compound, space group, case, method, remark, copper interstitial migration energy along the most favorable pathway [eV]
majindeite (Mg2Mo3O8), -, "ion: Cu, by: interstitial, directions: 1", "r²SCAN (on a learned potential's structures, which DFT didn't relax again where its forces were small, with any size correction from that potential's own relaxations)", here with no correction for the supercell's size, 0.64
Ce2O6Zr, C2/c, "ion: Cu, by: interstitial, directions: 1", "r²SCAN (on a learned potential's structures, which DFT didn't relax again where its forces were small, with any size correction from that potential's own relaxations)", here with no correction for the supercell's size, 1.58
BeCaO2, P3121, "ion: Cu, by: interstitial, directions: 1", "r²SCAN (on a learned potential's structures, which DFT didn't relax again where its forces were small, with any size correction from that potential's own relaxations)", -, 0.41
rhombohedral perovskite praseodymium aluminate, -, "ion: Cu, by: interstitial, directions: 1", "r²SCAN (on a learned potential's structures, which DFT didn't relax again where its forces were small, with any size correction from that potential's own relaxations)", -, 1.28
Ga3AlO6, Cm, -, "r²SCAN (on a learned potential's structures, which DFT didn't relax again where its forces were small, with any size correction from that potential's own relaxations)", -, 0.2
Mn5O8, C2/m, "ion: Cu, by: interstitial, directions: 1", "r²SCAN (on a learned potential's structures, which DFT didn't relax again where its forces were small, with any size correction from that potential's own relaxations)", here with no correction for the supercell's size, 0.27
MgAl2SnN4, P-421c, "ion: Cu, by: interstitial, directions: 1", "r²SCAN (on a learned potential's structures, which DFT didn't relax again where its forces were small, with any size correction from that potential's own relaxations)", -, 2.00
CeTh3O8, Pmmm, -, "r²SCAN (on a learned potential's structures, which DFT didn't relax again where its forces were small, with any size correction from that potential's own relaxations)", -, 2.17
Ba2CdO5Sn, Ima2, "ion: Cu, by: interstitial, directions: 1", "r²SCAN (on a learned potential's structures, which DFT didn't relax again where its forces were small, with any size correction from that potential's own relaxations)", here with no correction for the supercell's size, 1.09
Sr2ZnHfO5, Ima2, "ion: Cu, by: interstitial, directions: 1", "r²SCAN (on a learned potential's structures, which DFT didn't relax again where its forces were small, with any size correction from that potential's own relaxations)", -, 0.77
calcium metagermanate (CaGeO3), R-3, "ion: Cu, by: interstitial, directions: 1", "r²SCAN (on a learned potential's structures, which DFT didn't relax again where its forces were small, with any size correction from that potential's own relaxations)", -, 1.92
La2Ti3O9, P-3c1, "ion: Cu, by: interstitial, directions: 1", "r²SCAN (on a learned potential's structures, which DFT didn't relax again where its forces were small, with any size correction from that potential's own relaxations)", -, 3.98
O5Sr2TiZn, Ima2, "ion: Cu, by: interstitial, directions: 1", "r²SCAN (on a learned potential's structures, which DFT didn't relax again where its forces were small, with any size correction from that potential's own relaxations)", here with no correction for the supercell's size, 0.59
scheelite-type calcium molybdate, -, "ion: Cu, by: interstitial, directions: 1", "r²SCAN (on a learned potential's structures, which DFT didn't relax again where its forces were small, with any size correction from that potential's own relaxations)", -, 1.12
SmPaO4, I41/amd, -, "r²SCAN (on a learned potential's structures, which DFT didn't relax again where its forces were small, with any size correction from that potential's own relaxations)", here with no correction for the supercell's size, 2.17
AlBMgO4, Pnma, -, "r²SCAN (on a learned potential's structures, which DFT didn't relax again where its forces were small, with any size correction from that potential's own relaxations)", -, 0.56